Formula	Space group	Case	Theory	Remark	Result
monoclinic HfO2	P21/c	Zr on Hf's site	HSE06	this charge state isn't settled	nearest-neighbour Zr–O distance, charge state +2 2.04 angstrom; Zr dopant offset from the lattice site at q = +2 0.20 angstrom; nearest-neighbour Zr–O distance, charge state 0 2.04 angstrom; Zr dopant offset from the lattice site at q = 0 0.01 angstrom; nearest-neighbour Zr–O distance, charge state -1 2.10 angstrom; Zr dopant offset from the lattice site at q = -1 0.08 angstrom
an adlayer of atomic Mo on Mo/N-terminated β-Mo2N(001)	-	1.08 nm² cell	r²SCAN+rVV10//rev-vdW-DF2	not checked against measurements; the surface itself rearranges; lies above a mixture of thinner and denser layers in rev-vdW-DF2	average formation energy per adsorbate at a coverage of 7.4 nm⁻², relative to bulk Mo 1.08 eV
gas-phase dissociation AuMe(N2)⁺ → AuMe + N2⁺	-	-	ωB97M-V//ωB97X-D3(BJ)	not checked against measurements; unsure, as CCSD(T) disagrees	dissociation energy (T = 0 K) 7.54 eV
gas-phase reaction BH2(OiPr) → BH2 + OiPr	-	-	ωB97M(2)//PBE0-D3(BJ)	not checked against measurements	ΔH_diss(298 K) of the bond 597.8 kJ/mol
an isolated pair of neutral Si and Te atoms	-	lowest electronic state found, relative to the separate atoms	scalar-relativistic MP2	not checked against measurements	pair potential V(r) at r = 1.2 Å 54.91 eV; pair potential V(r) at r = 1.3 Å 36.49 eV; pair potential V(r) at r = 1.4 Å 23.34 eV; pair potential V(r) at r = 1.5 Å 13.91 eV; pair potential V(r) at r = 1.6 Å 7.214 eV; pair potential V(r) at r = 1.8 Å -0.550 eV
gas-phase ion-pair formation e⁻ + SiH3(OtBu) → SiH2(OtBu)⁺ + H⁻ + e⁻	-	-	PBE0-D3(BJ)//ωB97X-D3(BJ)	not checked against measurements	thermodynamic threshold (T = 0 K) 9.86 eV
diamond cubic Si	Fd-3m	interstitial Al, charge +2, spin 1/2, about Td symmetry, nucleus: Si with 4 Si at 2.36 to 2.43 Å and 1 Al at 2.48 Å, 2.48 Å from the atom with the most spin, mean of 4 alike	PBEsol on HSE06 geometries	another electronic state than HSE06's; not a gapped ground state in this method	∫(ρ↑ − ρ↓) dV over the atom's Voronoi cell 0.003 electrons
InF3(01-12)	-	reaction In* + 3 F* + 2 CH4(g) → In vacancy + InF(CH3)2(g) + 2 HF(g) at a top In atom (originally bonded to 6 F), 1.17 nm² cell	HSE06-D3(BJ)//r²SCAN+rVV10	r2SCAN+rVV10 missed its lab check on which materials etch	overall ΔE per removed atom 5.95 eV
In impurity at the (10-12) symmetric tilt boundary with [1-210] tilt axis in hexagonal close-packed Ru	-	one solute atom per 0.69 nm²	r2SCAN	only its sign was checked against measurements	Rice-Wang change in cleavage work per impurity atom (negative when embrittling), impurity at its minimum-energy site on either cleaved surface -2.17 eV; areal change in separation energy caused by the solute, for the most favorable site on either fracture surface -0.51 J m⁻²
Langmuir–Hinshelwood step cyclo[CH(O)CH2CHCHCHCHCH2CH](a) + O(a) → cyclo[C(O)CH2CHCHCHCHCH2CH](a) + OH(a) over Cu(111)	-	-	rev-vdW-DF2	this method missed its lab check	reaction barrier referenced to the separately adsorbed reactants 1.24 eV
trigonal Te	P3_121	Zn_i	HSE06	a lower state may be missing; a further charge may be stable; this method missed its lab check	most positive stable charge state 2 e; minimum stable charge state 0.00 e
CuLaSi	P6_3/mmc	r2SCAN structure	PBEsol	-	resistivity–mean free path product for transport along a, constant-λ approximation 25.1 ×10⁻¹⁶ Ω m²; resistivity–mean free path product for transport along c, constant-λ approximation 64.0 ×10⁻¹⁶ Ω m²; resistivity-mean free path product ρλ in the constant-λ approximation (from the orientationally averaged conductivity) 31.5 ×10⁻¹⁶ Ω m²